Formula	Space group	Theory	E_form [eV/atom]
AuIrHf	F4̄3m	PBE	-0.3
Cs2Si2S5	P-43m	PBE	-1.0